First-principles data

## amorphous SiO2 with 4.1 OH/nm², reaction O-H* + SiMe3(NEt2) → O-SiMe3* + HNEt2 (SiMe3(NEt2) = (diethylamino)trimethylsilane), 1.45 nm² cell, gas at 10 Pa
transition-state theory on r2SCAN+rVV10 results
remark: not checked against measurements; one patch of a glass that a learned potential made; the reference surface relaxed to a lower form; the slab has a lower form
−k_B d ln k_des/d(1/T) of the gaseous product at 250 °C: 0.43 eV
log10 of the prefactor of desorption of the gaseous product in s⁻¹ at 250 °C: 16.6
common logarithm of k_des in s⁻¹ for the volatile product at 250 °C: 12.5

## amorphous Si3N4 with 4.3 NH2 and 4.3 NH per 100 Å² of surface, reaction N-H* + MoCp2H2 → N-MoH2(C5H5)* + CpH (MoCp2H2 = bis(cyclopentadienyl)dihydridomolybdenum), 1.16 nm² cell, gas at 10 Pa
transition-state theory on rev-vdW-DF2//r2SCAN+rVV10 results
remark: not checked against measurements; its edge-sharing tetrahedra may be unusually reactive; one patch of a glass that a learned potential made; the slab has a lower form
−k_B d ln k_des/d(1/T) of the gaseous product at 250 °C: 1.01 eV
common logarithm of k_des in s⁻¹ for the volatile product at 250 °C: 9.1

## amorphous HfO2 with 6.7 OH/nm², reaction O-H* + SiMe(NMe2)3 → O-SiMe(NMe2)2* + HNMe2 (SiMe(NMe2)3 = tris(dimethylamino)(methyl)silane), 1.19 nm² cell, gas at 10 Pa
transition-state theory on ωB97M-V//r2SCAN+rVV10 results
remark: not checked against measurements; one patch of a glass that a learned potential made
−k_B d ln k_des/d(1/T) of the gaseous product at 250 °C: 0.46 eV
common logarithm of k_des in s⁻¹ for the volatile product at 250 °C: 11.4